Simulation summary

PbCa2F6 in P-3m1, (10-10) face, 10.3 Å thick film | PBE0@PBE | calculated lowest direct bandgap 6.854 eV
GaAl2N3 in P-3m1, Al_N^0 (next to 6 Al), 24-atom supercell, referenced to the pure elements | r2SCAN meta-GGA | formation energy E_f 15.63 eV
c-boron nitride, (110) face, 5.1 Å thick film | DFT (PBE) | electron affinity χ 3.93 eV; vs expt.: BN (cubic, F-43m): electron affinity -0.3 eV
BaFe2TiO6 in R3 | DFT (PBE) | largest on-site spin moment 3.700 Bohr magnetons
dicadmium stannate (Cd2SnO4) in Pbam, (010) face, 5.0 Å thick film | DFT (PBEsol) | valence band maximum below the vacuum level 5.72 eV
alpha-molybdenum(IV) telluride | DFT (PBE) | hole effective mass (harmonic mean over directions) 1.503 m₀
Ag2Cd in Immm, (001) surface, 9.0 Å film | DFT (PBE) | nearest-neighbor distance averaged over all atoms 2.886 angstrom | extent of the slab's atomic coordinates along the surface normal 7.283 angstrom | smallest interatomic separation 2.880 angstrom
CdIn in Cmmm, (010) face, 4.7 Å thick film | DFT (PBEsol) | work function φ 4.02 eV
TiTaGe2Si2 in C2, Nb_Ta, 1 in every 6 substituted | DFT (PBEsol) | substitution energy E_sub -0.32 eV
ScGaO3 in Pnma, (100) face, 8.1 Å thick film | DFT (PBE) | nearest-neighbor distance averaged over all atoms 1.948 angstrom | extent of the slab's atomic coordinates along the surface normal 7.074 angstrom | smallest interatomic separation 1.890 angstrom
Pb3SiGe4 in P-43m | PET-MAD-S 1.6 (machine-learned potential) | ΔH_f 0.22 eV per atom
TiV2W3N6 in Imm2 | DFT (PBE) | ΔH_f -0.85 eV per atom